Simulation summary

When an O atom (neighbours Ga at 1.81 Å (which has 4 O), Zn at 1.96 Å (4 O), Zn at 1.96 Å (4 O); 2.81 Å from the defect) at an O vacancy (charge 0; the missing O was bonded to 1 In, 1 Ga and 2 Zn; nearest metals In at 1.7 Å, Ga at 1.7 Å, Zn at 2.4 Å, Zn at 2.8 Å and In at 3.6 Å) in amorphous-phase InGaZnO₄ is calculated with LAK on r²SCAN geometries (remark: such values missed their lab check; a learned potential made the glass), the ¹⁷O C_Q is 4.54 MHz and the EFG asymmetry parameter η is 0.83.